First-principles data

| compound | space group | system | functional | remark | result |
|---|---|---|---|---|---|
| hexagonal La$_2$O$_3$ | No. 164 | La-site Al, spin-polarized, total moment 1 μB at charge state +1 and 0 μB at charge state 0 | HSE06 | such energies were too low in their lab check | classical (Franck-Condon) emission energy for radiative electron capture at charge +1 3.35 eV |
| monoclinic Ga$_2$O$_3$ | - | O-site As, at the O site with 3 Ga neighbors (average distance 1.87 Å), spin moment 0 μB in the +1 charge state and 1 μB in the 0 charge state, with the 0 charge state in a metastable structure | r²SCAN | one charge is never the lowest (negative U) | ΔQ (+1/0) 3.25 amu^½ Å; largest atomic displacement between the +1 and 0 charge states 0.47 Å |
| initially bare Ni(100), after adsorbing 12.5 S per nm² | - | reaction H2S(g) → S(surface) + H2(g), 0.96 nm² cell | r2SCAN+rVV10 | this method missed its lab check; a rebuilt layer, which a real surface needn't reach; this coverage is unstable against its neighbours, or a lower structure was missed | mean energy of reaction for building up this coverage from zero -1.72 eV |
| threefold-coordinated N with a dangling bond (bonded to three Ga) near the Al$_2$O$_3$/GaN(0001) interface | - | in the GaN, 1.3 Å away from interface 2 with Al$_2$O$_3$, nitrogen face (000$\bar{1}$) | TASK | one site in one model; the same calculation in HSE06 failed its lab check on Si and SiC | 0/-1 trap level above the GaN valence band edge 0.95 eV |
| gaseous InCl(NEtMe)⁺ | - | singlet, rearranged, cation of: chloro(ethylmethylamido)indium | ωB97X-D3(BJ) | the ion is at best metastable | charge on the In atom from Hirshfeld population analysis (HPA) 0.61 e; charge on the Cl atom from Hirshfeld population analysis (HPA) 0.10 e |
| hydrogen interstitial (H_i) in amorphous Ga-Zn oxide with Ga:Zn = 2:1 | - | mean value over samples | HISS + transition-state theory with r2SCAN prefactors | a learned potential made the glass; the activation energy is too high, to judge by measurements | lg(D / cm² s⁻¹) at 100 °C, Fermi level at E$_C$, with trapping at charge -1 -26.2; lg(D / cm² s⁻¹) at 200 °C, Fermi level at E$_C$, with trapping at charge -1 -20.9; lg(D / cm² s⁻¹) at 300 °C, Fermi level at E$_C$, with trapping at charge -1 -17.4; lg(D / cm² s⁻¹) at 400 °C, Fermi level at E$_C$, with trapping at charge -1 -14.9 |
| WSi$_2$ | No. 139 | vacancy-assisted Au migration, at a W lattice site with a paired W vacancy, rich limits bounded by the pure elements or by spontaneously forming vacancies, no competing compounds included | r²SCAN | this method missed its lab check; may not be converged with the cell's size; an upper bound; diffusion in real samples may be far faster | activation energy for diffusion including vacancy formation in the tungsten-rich limit 9.73 eV; activation energy for diffusion including vacancy formation in the silicon-rich limit 8.80 eV |
| L12 Al$_3$Sc Σ5 (210)[001] STGB containing Mn substituted for Sc | - | number of solute atoms per unit GB area = 0.89 nm⁻² | PBEsol | - | μ(Mn solute) 2.75 Bohr magnetons |
| gaseous SnCl(NH2) | - | name: amidochlorotin | binary-encounter-Bethe (BEB) theory on Hartree-Fock orbitals with an ωB97M-V threshold | not checked against measurements | peak electron-impact TICS 9.83 Å²; incident electron energy at maximum ionization cross section 64 eV |
| gas-phase dissociative ionization e⁻ + Ir(Me-amd)2 → Ir(Me-amd) + Me-amd⁺ (rearranged) + 2 e⁻ | - | Me-amd: N,N'-dimethylacetamidinato | r2SCAN-D4//ωB97X-D3(BJ) | not checked against measurements | thermochemical threshold at 0 K 13.28 eV |
| wurtzite ZnO | - | Zn-site Mg neighboring Zn-site Sn, defect charge of +2 | r²SCAN | such values missed their lab check, which had only other elements | initial-state contribution to the Zn 2p XPS binding-energy shift from the pristine crystal, averaged over 4 atoms 2.9 Å from the defect centre 1.04 eV; initial-state Zn 2p core-level binding energy shift relative to the pristine crystal for an atom 3.6 Å from the defect center 0.63 eV; initial-state Zn 2p core-level binding energy shift relative to the pristine crystal for an atom 3.9 Å from the defect center 0.79 eV; initial-state contribution to the Zn 2p XPS binding-energy shift from the pristine crystal, averaged over 2 atoms 4.3 Å from the defect centre 0.56 eV; initial-state contribution to the Zn 2p XPS binding-energy shift from the pristine crystal, averaged over 2 atoms 4.6 Å from the defect centre 0.54 eV |
| cleavage of the Si–Ge bond by aqueous OH⁻ in the SiHF$_2$-GeH$_3$ cluster model of SiGe | - | microsolvated by 3 extra waters, 1 mol/L etchant, associative route | ωB97M-V/C-PCM//B3LYP-D4 | this method missed its lab check; rough, as its top isn't a saddle; ωB97M-V's barriers for Ge and SiGe are far above those from measured etch rates | free energy of activation ΔG$_{act}$ (25 °C, max. rise from reactants or any prior minimum) 39.8 kJ/mol; log₁₀(k$_{TST}$/s⁻¹) per bond (25 °C, [etchant] = 1 M) 5.8 |